Computed values

Calculations on rhombohedral ordered Cd0.5Zn0.5Sn0.5Ge0.5O3 [R3] (+1.8% [0001]/[1-100] shear strain) with SevenNet-l3i5 (machine-learned potential) yield a strain energy of 0.249 meV atom⁻¹ and a shear stress component of 0.373 GPa.
With PBEsol, we obtain for Li2NbBiO6 [R-3] (-0.75% uniaxial strain along [0001]) a cell parameter a of 5.223 Å, a lattice constant c of 14.21 Å, a D_calc of 6.110 g/cm³, a mean nearest-neighbour distance of 1.970 Å, a shortest Bi–neighbor distance in the first coordination shell of 2.106 Å and a maximum distance from Bi to its first-shell neighbors of 2.106 Å.
With PBEsol+D3, we obtain for Al3P2As [Imm2] (remark: without LO-TO splitting) a maximum zone-center phonon frequency (no LO-TO splitting) of 447 1/cm.
Calculations on a 2D sheet of ordered WSe1.5Te0.5 (under an in-plane biaxial strain of +2%) with Stillinger-Weber (force field) yield a strain energy of 10.92 meV atom⁻¹ and an average in-plane stress (tensile positive) of 2.592 N/m.